DFT results

r2SCAN+rVV10 run on a-SiO2 with a surface OH coverage of 4.1 per nm², tris(acetylacetonato)ruthenium adsorbed on a full inhibitor layer of bis(dimethylamino)dimethylsilane (bound by SiMe2(NMe2)2 + H* → SiC4H12N* + C2H7N; 2.1 per nm²), simulation cell cross-section 1.45 nm² (remark: crowded by its periodic images; one patch of a glass that a learned potential made; the slab has a lower form) finished: shortest distance from the molecule's O to an inhibitor's H = 2.24 Å, height of the precursor's Ru above the undisturbed layer's top heavy atom = 2.8 Å, net Bader charge of the adsorbed molecule = -0.01 e